First-principles data

aluminium nitride (AlN), substitutional Ti on the Al site adjacent to a H interstitial defect, charge -1, spin 1/2, about Cs symmetry, nucleus: Al with 4 N at 1.85 to 1.91 Å, 3.25 Å from the atom with the most spin, mean of 2 alike by PBEsol on HSE06 geometries (remark: the isotropic part lacks core polarization) → isotropic component of the aluminum-27 hyperfine interaction 3.15 MHz, axial part b of the aluminum-27 hyperfine interaction (A∥ = A_iso + 2b) 0.55 MHz